First-principles data

With HISS, we obtain for an As dangling bond (backed by two Ga and one In) with added Cl near the interface of Al2O3 on In0.5Ga0.5As(110) (1.0 Å into the In0.5Ga0.5As from interface 2, the lower (110) face of In0.5Ga0.5As against Al2O3) (remark: one site in one model; shallow levels aren't counted; a lower structure may be missing; the passivant also bonds to other atoms; a nearby site is lower; a lower state of another sort isn't counted) a stable charge across the gap of In0.5Ga0.5As of 0.00 e.